Simulation summary

a-W<sub>36</sub>Si<sub>24</sub>C<sub>40</sub>, amorphized by a melt-quench cycle
functional: DFT-PBEsol
remark: some light atoms bonded to each other; a learned potential made the glass
shortest Si–Si nearest-neighbor distance: 2.30 angstrom
smallest distance between silicon and tungsten atoms: 2.39 angstrom
smallest distance between silicon and carbon atoms: 1.79 angstrom
shortest W–W nearest-neighbor distance: 2.63 angstrom
smallest distance between tungsten and carbon atoms: 1.92 angstrom
shortest C–C nearest-neighbor distance: 1.34 angstrom